DFT results

## Ca/Ti co-substituted wurtzite AlN with cation-site fractions of 8.33% Ca and 8.33% Ti, 0 GPa, one Al<sub>40</sub>Ca<sub>4</sub>Ti<sub>4</sub>N<sub>48</sub> quasirandom supercell, spatially uniform +P to −P switching through P6_3/mmc
DFT-r2SCAN results
remark: the same calculation in r2SCAN+rVV10 missed its lab check; real films switch at far lower fields
intrinsic coercive field from the path's steepest slope (forward): 25.3 MV/cm
intrinsic coercive field from the path's steepest slope (backward): 23.8 MV/cm

## Hf<sub>0.5</sub>Zr<sub>0.5</sub>O<sub>2</sub> (polar orthorhombic, Pca2_1) co-doped with Y on 3.12% and Gd on 3.12% of cation sites, with charge-compensating vacancies on 1.56% of the O sublattice, cell relaxed to zero stress, single Hf<sub>15</sub>Zr<sub>15</sub>YGdO<sub>63</sub> SQS, all units switched together via the tetragonal structure
DFT (LDA) results
remark: the same calculation in r2SCAN+rVV10 missed its lab check; real films switch at far lower fields
intrinsic coercive field from the path's steepest slope (forward): 9.7 MV/cm
intrinsic coercive field from the path's steepest slope (backward): 7.8 MV/cm

## o-HfO<sub>2</sub> (Pca2₁, polar) with 4.69% of O sites vacant and uncompensated, stress-free Hf<sub>32</sub>O<sub>61</sub> supercell, uniform ferroelectric switching through the tetragonal phase
DFT (LDA) results
remark: the same calculation in r2SCAN+rVV10 missed its lab check; real films switch at far lower fields
intrinsic coercive field from the path's steepest slope (forward): 19.1 MV/cm
intrinsic coercive field from the path's steepest slope (backward): 19.0 MV/cm

## Zn/Hf co-substituted wurtzite GaN with cation-site fractions of 16.7% Zn and 16.7% Hf, 0 GPa, one Ga<sub>32</sub>Zn<sub>8</sub>Hf<sub>8</sub>N<sub>48</sub> quasirandom supercell, spatially uniform +P to −P switching through P6_3/mmc
DFT-r2SCAN results
remark: the same calculation in r2SCAN+rVV10 missed its lab check; real films switch at far lower fields
intrinsic coercive field from the path's steepest slope (forward): 24.4 MV/cm
intrinsic coercive field from the path's steepest slope (backward): 25.6 MV/cm

## polar orthorhombic (Pca21) HfO2, (011) film at +1% biaxial strain, uniform polarization reversal with the polar and spacer layers swapping roles
r²SCAN+rVV10 results
remark: this method missed its lab check; real films switch at far lower fields
intrinsic coercive field from the path's steepest slope (forward): 18.3 MV/cm
intrinsic coercive field from the path's steepest slope (backward): 18.1 MV/cm

## Ge-doped polar orthorhombic Hf<sub>0.5</sub>Zr<sub>0.5</sub>O<sub>2</sub> (Pca2₁) with Ge on 6.25% of cation sites, biaxially strained (0%) (001) film, single Hf<sub>15</sub>Zr<sub>15</sub>Ge<sub>2</sub>O<sub>64</sub> SQS, coherent polarization reversal, O-crossing path through Pbcm (cation planes traversed)
DFT (LDA) results
remark: the same calculation in r2SCAN+rVV10 missed its lab check; real films switch at far lower fields
intrinsic coercive field from the path's steepest slope (forward): 17.7 MV/cm
intrinsic coercive field from the path's steepest slope (backward): 17.9 MV/cm

## polar o-phase ZrO<sub>2</sub>:Ce (12.5% of cations) with the Ce atoms clustered on neighbouring sites, crossing pathway (O through the cation planes, via Pbcm), uniform ferroelectric switching in a Zr<sub>28</sub>Ce<sub>4</sub>O<sub>64</sub> supercell at zero stress
DFT-r2SCAN results
remark: the same calculation in r2SCAN+rVV10 missed its lab check; real films switch at far lower fields
intrinsic coercive field from the path's steepest slope (forward): 14.1 MV/cm
intrinsic coercive field from the path's steepest slope (backward): 14.1 MV/cm

## hexagonal wurtzite GaN having Be on 18.8% of its cation sites and compensating vacancies on 6.25% of its N sites, 0 GPa, one Ga<sub>39</sub>Be<sub>9</sub>N<sub>45</sub> quasirandom supercell, spatially uniform +P to −P switching through P6_3/mmc
DFT-PBEsol results
remark: the same calculation in r2SCAN+rVV10 missed its lab check; real films switch at far lower fields
intrinsic coercive field from the path's steepest slope (forward): 46.5 MV/cm
intrinsic coercive field from the path's steepest slope (backward): 42.2 MV/cm

## wurtzite GaN with La on 16.7% of the cation sites, (0001) film at +1% biaxial strain, one quasi-random Ga40La8N48 cell, uniform polarization reversal through the layered hexagonal structure
DFT-PBEsol results
remark: the same calculation in r2SCAN+rVV10 missed its lab check; real films switch at far lower fields
intrinsic coercive field from the path's steepest slope (forward): 34.3 MV/cm
intrinsic coercive field from the path's steepest slope (backward): 35.2 MV/cm

## polar orthorhombic (Pca21) ZrO<sub>2</sub> with Ca on 3.12% of the cation sites and compensating vacancies on 1.56% of the O sites, biaxially strained (0%) (001) film, single Zr<sub>31</sub>CaO<sub>63</sub> SQS, coherent polarization reversal, O-crossing path through Pbcm (cation planes traversed)
DFT-r2SCAN results
remark: the same calculation in r2SCAN+rVV10 missed its lab check; real films switch at far lower fields
intrinsic coercive field from the path's steepest slope (forward): 15.7 MV/cm
intrinsic coercive field from the path's steepest slope (backward): 15.6 MV/cm

## polar orthorhombic (Pca21) ZrO<sub>2</sub> with Y on 12.5% of the cation sites and Mo on 6.25% of the cation sites, cell relaxed to zero stress, single Zr<sub>26</sub>Y<sub>4</sub>Mo<sub>2</sub>O<sub>64</sub> SQS, all units switched together via the tetragonal structure
DFT-PBEsol results
remark: the same calculation in r2SCAN+rVV10 missed its lab check; probably an upper bound; real films switch at far lower fields
intrinsic coercive field from the path's steepest slope (forward): 9.0 MV/cm
intrinsic coercive field from the path's steepest slope (backward): 10.2 MV/cm

## polar orthorhombic (Pca21) ZrO<sub>2</sub> with Sc on 6.25% of the cation sites and compensating vacancies on 1.56% of the O sites, biaxially strained (0%) (111) film, single Zr<sub>30</sub>Sc<sub>2</sub>O<sub>63</sub> SQS, coherent polarization reversal, O-crossing path through Pbcm (cation planes traversed)
DFT-PBEsol results
remark: the same calculation in r2SCAN+rVV10 missed its lab check; real films switch at far lower fields
intrinsic coercive field from the path's steepest slope (forward): 15.4 MV/cm
intrinsic coercive field from the path's steepest slope (backward): 15.0 MV/cm

## polar o-phase ZrO<sub>2</sub> (Pca2_1) doped with Y on 6.25% of cation sites, with 1.56% of the O sites vacant for charge compensation and a further 1.56% vacant uncompensated, zero stress, one Zr<sub>30</sub>Y<sub>2</sub>O<sub>62</sub> SQS supercell, coherent switching, oxygen moving across the cation planes, Pbcm pathway
DFT (LDA) results
remark: the same calculation in r2SCAN+rVV10 missed its lab check; real films switch at far lower fields
intrinsic coercive field from the path's steepest slope (forward): 14.3 MV/cm
intrinsic coercive field from the path's steepest slope (backward): 13.4 MV/cm

## polar orthorhombic (Pca21) HfO2 with Nb on 12.5% of the cation sites and N on 6.25% of the anion sites, stress-free, one quasi-random Hf28Nb4O60N4 cell, uniform polarization reversal with oxygen crossing the cation planes, through Pbcm
DFT (LDA) results
remark: the same calculation in r2SCAN+rVV10 missed its lab check; real films switch at far lower fields
intrinsic coercive field from the path's steepest slope (forward): 18.8 MV/cm
intrinsic coercive field from the path's steepest slope (backward): 18.3 MV/cm

## hexagonal wurtzite Al<sub>0.75</sub>Sc<sub>0.25</sub>N having Ca on 12.5% of its cation sites and compensating vacancies on 4.17% of its N sites, 0 GPa, one Al<sub>30</sub>Sc<sub>12</sub>Ca<sub>6</sub>N<sub>46</sub> quasirandom supercell, spatially uniform +P to −P switching through P6_3/mmc
r²SCAN+rVV10 results
remark: this method missed its lab check; includes an atom's hop to another site; real films switch at far lower fields
intrinsic coercive field from the path's steepest slope (forward): 15.4 MV/cm
intrinsic coercive field from the path's steepest slope (backward): 11.9 MV/cm

## ZrO<sub>2</sub> with molybdenum on 6.25% of its cation sites and charge-compensating vacancies on 3.12% of its cation sites, in the polar orthorhombic Pca2_1 phase, cell relaxed to zero stress, single Zr<sub>29</sub>Mo<sub>2</sub>O<sub>64</sub> SQS, all units switched together via the tetragonal structure
DFT-r2SCAN results
remark: the same calculation in r2SCAN+rVV10 missed its lab check; real films switch at far lower fields
intrinsic coercive field from the path's steepest slope (forward): 7.9 MV/cm
intrinsic coercive field from the path's steepest slope (backward): 6.2 MV/cm

## Pca2_1 ZrO<sub>2</sub>:Ge with 6.25% Ge on the cation sublattice and 3.12% uncompensated O vacancies on the O sublattice, zero stress, one Zr<sub>30</sub>Ge<sub>2</sub>O<sub>62</sub> SQS supercell, coherent switching, oxygen moving across the cation planes, Pbcm pathway
r²SCAN+rVV10 results
remark: this method missed its lab check; real films switch at far lower fields
intrinsic coercive field from the path's steepest slope (forward): 11.8 MV/cm
intrinsic coercive field from the path's steepest slope (backward): 11.8 MV/cm

## La-doped ferroelectric HfO<sub>2</sub> (Pca21, 6.25% cation substitution, 1.56% of O sites vacant for charge compensation) with dopants filling adjacent (001) cation planes one after another, Hf<sub>30</sub>La<sub>2</sub>O<sub>63</sub> cell, zero applied stress, homogeneous P reversal with polar → spacer and spacer → polar layer transformation
DFT-PBEsol results
remark: the same calculation in r2SCAN+rVV10 missed its lab check; real films switch at far lower fields
intrinsic coercive field from the path's steepest slope (forward): 14.3 MV/cm
intrinsic coercive field from the path's steepest slope (backward): 13.7 MV/cm

## polar orthorhombic (Pca21) ZrO<sub>2</sub> with Gd on 6.25% of the cation sites and compensating vacancies on 1.56% of the O sites, biaxially strained (+1%) (111) film, single Zr<sub>30</sub>Gd<sub>2</sub>O<sub>63</sub> SQS, coherent polarization reversal through the tetragonal structure
r²SCAN+rVV10 results
remark: this method missed its lab check; the tetragonal structure is distorted; real films switch at far lower fields
intrinsic coercive field from the path's steepest slope (forward): 7.4 MV/cm
intrinsic coercive field from the path's steepest slope (backward): 5.1 MV/cm

## polar orthorhombic (Pca21) ZrO2 with Ce on 6.25% of the cation sites, (111) film at +2% biaxial strain, one quasi-random Zr30Ce2O64 cell, uniform polarization reversal with the polar and spacer layers swapping roles
DFT (LDA) results
remark: the same calculation in r2SCAN+rVV10 missed its lab check; real films switch at far lower fields
intrinsic coercive field from the path's steepest slope (forward): 5.7 MV/cm
intrinsic coercive field from the path's steepest slope (backward): 6.0 MV/cm

## polar orthorhombic (Pca21) ZrO<sub>2</sub> with Sm on 6.25% of the cation sites and compensating vacancies on 1.56% of the O sites, cell relaxed to zero stress, single Zr<sub>30</sub>Sm<sub>2</sub>O<sub>63</sub> SQS, all units switched together via the tetragonal structure
DFT-r2SCAN results
remark: the same calculation in r2SCAN+rVV10 missed its lab check; real films switch at far lower fields
intrinsic coercive field from the path's steepest slope (forward): 7.4 MV/cm
intrinsic coercive field from the path's steepest slope (backward): 4.2 MV/cm

## polar orthorhombic (Pca21) HfO<sub>2</sub> with Mg on 3.12% of the cation sites and compensating vacancies on 1.56% of the O sites, biaxially strained (+2%) (111) film, single Hf<sub>31</sub>MgO<sub>63</sub> SQS, coherent polarization reversal, O-crossing path through Pbcm (cation planes traversed)
DFT (LDA) results
remark: the same calculation in r2SCAN+rVV10 missed its lab check; real films switch at far lower fields
intrinsic coercive field from the path's steepest slope (forward): 20.8 MV/cm
intrinsic coercive field from the path's steepest slope (backward): 19.1 MV/cm

## wurtzite Al0.83Sc0.17N with compensating vacancies on 2.08% of the cation sites and compensating vacancies on 2.08% of the N sites, stress-free, one quasi-random Al39Sc8N47 cell, uniform polarization reversal through the layered hexagonal structure
DFT (LDA) results
remark: the same calculation in r2SCAN+rVV10 missed its lab check; real films switch at far lower fields
intrinsic coercive field from the path's steepest slope (forward): 12.2 MV/cm
intrinsic coercive field from the path's steepest slope (backward): 14.3 MV/cm

## Ge-doped polar orthorhombic ZrO<sub>2</sub> (Pca2₁) with Ge on 6.25% of cation sites, biaxially strained (+2%) (111) film, single Zr<sub>30</sub>Ge<sub>2</sub>O<sub>64</sub> SQS, coherent polarization reversal, O-crossing path through Pbcm (cation planes traversed)
DFT-r2SCAN results
remark: the same calculation in r2SCAN+rVV10 missed its lab check; the polar phase is strongly distorted; real films switch at far lower fields
intrinsic coercive field from the path's steepest slope (forward): 18.8 MV/cm
intrinsic coercive field from the path's steepest slope (backward): 17.2 MV/cm

## Zn/Ta co-substituted wurtzite GaN with cation-site fractions of 16.7% Zn and 8.33% Ta, 0 GPa, one Ga<sub>36</sub>Zn<sub>8</sub>Ta<sub>4</sub>N<sub>48</sub> quasirandom supercell, spatially uniform +P to −P switching through P6_3/mmc
DFT-PBEsol results
remark: the same calculation in r2SCAN+rVV10 missed its lab check; real films switch at far lower fields
intrinsic coercive field from the path's steepest slope (forward): 31.9 MV/cm
intrinsic coercive field from the path's steepest slope (backward): 30.9 MV/cm

## polar orthorhombic (Pca21) Hf<sub>0.5</sub>Zr<sub>0.5</sub>O<sub>2</sub> with Cd on 3.12% of the cation sites and compensating vacancies on 1.56% of the O sites, cell relaxed to zero stress, single Zr<sub>16</sub>Hf<sub>15</sub>CdO<sub>63</sub> SQS, all units switched together via the tetragonal structure
DFT-PBEsol results
remark: the same calculation in r2SCAN+rVV10 missed its lab check; real films switch at far lower fields
intrinsic coercive field from the path's steepest slope (forward): 10.9 MV/cm
intrinsic coercive field from the path's steepest slope (backward): 9.7 MV/cm

## polar orthorhombic (Pca21) HfO<sub>2</sub> with Al on 6.25% of the cation sites and compensating vacancies on 1.56% of the O sites, biaxially strained (+1%) (001) film, single Hf<sub>30</sub>Al<sub>2</sub>O<sub>63</sub> SQS, coherent polarization reversal, O-crossing path through Pbcm (cation planes traversed)
DFT-PBEsol results
remark: the same calculation in r2SCAN+rVV10 missed its lab check; real films switch at far lower fields
intrinsic coercive field from the path's steepest slope (forward): 19.6 MV/cm
intrinsic coercive field from the path's steepest slope (backward): 16.5 MV/cm

## Ti-doped polar orthorhombic HfO<sub>2</sub> (Pca2₁) with Ti on 3.12% of cation sites, cell relaxed to zero stress, single Hf<sub>31</sub>TiO<sub>64</sub> SQS, all units switched together via the tetragonal structure
r²SCAN+rVV10 results
remark: this method missed its lab check; real films switch at far lower fields
intrinsic coercive field from the path's steepest slope (forward): 17.9 MV/cm
intrinsic coercive field from the path's steepest slope (backward): 18.3 MV/cm

## Ca/Si co-substituted wurtzite AlN with cation-site fractions of 8.33% Ca and 8.33% Si, (0001) thin film, in-plane biaxial strain -1%, one Al<sub>40</sub>Ca<sub>4</sub>Si<sub>4</sub>N<sub>48</sub> quasirandom supercell, homogeneous ferroelectric switching along the path through the planar h-BN-like configuration
r²SCAN+rVV10 results
remark: this method missed its lab check; real films switch at far lower fields
intrinsic coercive field from the path's steepest slope (forward): 44.8 MV/cm
intrinsic coercive field from the path's steepest slope (backward): 45.7 MV/cm

## polar orthorhombic (Pca21) ZrO<sub>2</sub> with Sr on 3.12% of the cation sites and compensating vacancies on 1.56% of the O sites, (111) epitaxial film, biaxial strain of +1%, alloy modelled by one Zr<sub>31</sub>SrO<sub>63</sub> SQS, spatially uniform switching where the spacer layers turn polar and the polar layers turn into spacers
DFT (LDA) results
remark: the same calculation in r2SCAN+rVV10 missed its lab check; real films switch at far lower fields
intrinsic coercive field from the path's steepest slope (forward): 8.2 MV/cm
intrinsic coercive field from the path's steepest slope (backward): 6.9 MV/cm

## wurtzite GaN doped with Hf (12.5% of cation sites), charge-compensated by cation vacancies (4.17% of cation sites), 0 GPa, one Ga<sub>40</sub>Hf<sub>6</sub>N<sub>48</sub> quasirandom supercell, spatially uniform +P to −P switching through P6_3/mmc
DFT-PBEsol results
remark: the same calculation in r2SCAN+rVV10 missed its lab check; real films switch at far lower fields
intrinsic coercive field from the path's steepest slope (forward): 25.6 MV/cm
intrinsic coercive field from the path's steepest slope (backward): 26.1 MV/cm

## polar orthorhombic (Pca21) ZrO2 with Al on 6.25% of the cation sites, Ce on 3.12% of the cation sites and compensating vacancies on 1.56% of the O sites, stress-free, one quasi-random Zr29Al2CeO63 cell, uniform polarization reversal with the polar and spacer layers swapping roles
DFT-r2SCAN results
remark: the same calculation in r2SCAN+rVV10 missed its lab check; real films switch at far lower fields
intrinsic coercive field from the path's steepest slope (forward): 6.2 MV/cm
intrinsic coercive field from the path's steepest slope (backward): 4.5 MV/cm